Computed values

Q: What does r2SCAN ΔSCF on r2SCAN+rVV10 geometries give for an I atom (bonded to Hf) of intact adsorbed HfI4 on bare monoclinic HfO2(-111) (coverage 0.76 per nm²) (remark: its lab check passed, but had no case like this)?
A: The I 3d5/2 binding energy (referenced to the vacuum level of the adsorbate-free surface, calibrated to one measured line) is 624.09 eV.

Q: What does r2SCAN+rVV10 give for a bilayer of ZrSSe (S-Zr-Se from the bottom) on GaSe in AbbA AbC stacking (sites lettered from the bottom, anions in capitals, strained to a common lattice) (remark: not checked against measurements)?
A: The E − E(AbbA BcA) is 70.39 meV per unit cell, the spacing of the atomic planes bounding the van der Waals gap is 3.736 Å and the potential step ΔV (upper minus lower vacuum) is -203.3 mV.

Task: estimate the harmonic transition-state theory on rev-vdW-DF2 result for the reaction HfH(cyclo[CCHCHCHCH])(NH)* → HfH(cyclo[CCHCHCHCH])* + NH* on Hf/N-terminated HfN(100) (remark: this method missed its lab check on barriers).
Answer: log10 of the forward rate constant in s⁻¹ at 200 °C -11.9, log10 of the forward rate constant in s⁻¹ at 300 °C -7.6, log10 of the forward rate constant in s⁻¹ at 400 °C -4.6 and log10 of the site-normalized backward rate constant in s⁻¹ at unit coverages, 300 °C 9.8

Q: What does RPBE//rev-vdW-DF2 give for H2O on O-precovered Rh(211) (7.5 O/nm²) (1.07 nm² cell) (remark: the same calculation in rev-vdW-DF2 missed its lab check on clean surfaces)?
A: The surface binding energy of the adsorbate, Eb (negative if bound) is -0.12 eV and the shift in adsorption energy vs. the clean surface (positive if weaker) is 0.11 eV.

Q: What does r2SCAN with HSE06 band edges + a polaron self-interaction correction give for potassium incorporated on the hafnium sublattice in HZO [P2_1] (an ordered alloy) (remark: a charge may not be stable; the host's gap may be too narrow; the carriers probably lie mostly on the host's atoms)?
A: The (-2/-3) level relative to the valence band maximum is 1.69 eV and the (-2/-3) level's depth below the conduction band minimum is 4.02 eV.

Q: What does ωB97M-V/C-PCM//B3LYP-D4 give for the aqueous cleavage of the Si-F bond of Si(SiH3)3-F (a cluster model of silicon after a halogen's etch) by acid hydrolysis with H3O⁺ (4 further explicit waters, etchant at 1 mol/L, an alternative to the lowest path found, direct path with no adduct) (remark: this method missed its lab check; probably too high, as the hydronium must stay beside the bond)?
A: The Δ‡G at 25 °C (greatest increase from the reactants or any preceding local minimum) is 81.5 kJ mol⁻¹.

Q: What does r2SCAN ΔSCF give for a Ga atom (with a share of the trapped electrons; neighbours O at 1.88, 1.91 and 1.96 Å; nearest metal In at 2.65 Å; 3.05 Å from the defect) at interstitial H (charge -1; as a hydroxyl; nearest metals Ga at 2.4 Å, Zn at 2.6 Å, In at 2.8 Å, Ga at 3.0 Å and Ga at 3.1 Å) in amorphous InGaZnO_x (In/Ga/Zn molar ratio 2/3/1) (remark: not checked against measurements; a learned potential made the glass; metals trap two of the electrons, and in HSE06 such forms are almost never as stable as charge +1; includes a lasting rearrangement of the glass; without the cell's charged background, about 0.2 eV higher per unit of positive charge)?
A: The ΔEB(Ga 2p) with respect to the pristine-film Ga average is -0.30 eV.

Task: estimate the r²SCAN result for a Si dangling bond (backed by two Si and one Ge, a model of the Pb1 centre) near the interface of SiO2 on Si0.75Ge0.25(001) with the in-plane lattice parameter of the Si0.75Ge0.25 fixed to that of Si (1.0 Å into the Si0.75Ge0.25 from interface 1, total charge -1, reaction: Si-H → H in one of that atom's back bonds) (remark: one path at one site in one model; a carrier stays in the bands, so the reacting atoms have another charge; the same calculation in HSE06 missed its lab check).
Answer: forward activation energy 1.93 eV, Ea,rev 0.05 eV and energy of the final state relative to the initial state 1.88 eV

Task: estimate the r2SCAN+rVV10//rev-vdW-DF2 result for the reaction HF* → F* + H* on Si-terminated MnP-type RhSi(011) (axes b < a < c) precovered with 17.7 F per nm² (1.58 nm² cell) (remark: the same calculation in rev-vdW-DF2 missed its lab check on clean surfaces' barriers; the layer has a lower arrangement that the search missed; the surface itself rearranges; the layer rearranges into a lower form than its reference; may include a further rebuilding of the surface; only an estimate, as no saddle converged; a reactant or product has no intact minimum).
Answer: ETS − E(gas-phase reactant) 0.74 eV

Task: estimate the r2SCAN with a full core hole result for an O atom (of a hydroxyl; neighbours Zn at 1.94 Å (which has 4 O), In at 2.06 Å (6 O); H at 0.999 Å; 1.0 Å from the defect) at interstitial H (charge +1; as a hydroxyl; nearest metals Zn at 2.3 Å, Zn at 2.5 Å, In at 2.6 Å, In at 2.9 Å and Zn at 2.9 Å) in amorphous ternary oxide containing indium and zinc in a mole ratio of 1 to 3 (remark: such values missed their lab check; a learned potential made the glass; includes a lasting rearrangement of the glass).
Answer: change in oxygen K-edge X-ray absorption onset energy from that of the same atom without the defect 1.80 eV and O K-edge NEXAFS centroid shift referenced to the same atom without the defect 1.02 eV

Task: estimate the HSE result for B on Si's site next to S on Si's site in diamond cubic Si [Fd-3m] (in its lowest form at each charge).
Answer: hydrostatic strain-induced shift in formation energy for charge state q = +1 at ΔV/V = -1.5%, with EF at the valence band maximum -111 meV, hydrostatic strain-induced shift in formation energy for charge state q = +1 at ΔV/V = +1.5%, with EF at the valence band maximum 101 meV, strain-induced change in formation energy of the defect in charge state +1 with the Fermi level at the valence band maximum, most favourable orientation, (001) biaxial strain of -2% -111 meV, strain-induced change in formation energy of the defect in charge state +1 with the Fermi level at the valence band maximum, most favourable orientation, (001) biaxial strain of +2% 317 meV, E_form(ε = -1%) − E_form(ε = 0), uniaxial σ ∥ [110], q = +1, EF = EV, lowest-energy orientation -8 meV and E_form(ε = +1%) − E_form(ε = 0), uniaxial σ ∥ [110], q = +1, EF = EV, lowest-energy orientation 36 meV

Task: estimate the r2SCAN+rVV10 result for the band of the bend of OH bonded to two Al (the 2nd highest in wavenumber of 4 such; 2 modes per cell) at the reacting site before the step Ru(chd)(CO)3 → Ru(chd)(CO)2* + CO (chd = 1,3-cyclohexadiene) on hydroxylated (0001) surface of α-Al2O3 at a bridging OH coverage of 15.3 nm⁻² (1.4 nm² cell) (remark: such values missed their lab check in r2SCAN+rVV10).
Answer: ω_harm (intensity-weighted mean) 920 cm^-1 and harmonic wavenumber after deuteration (H → D) 693 cm^-1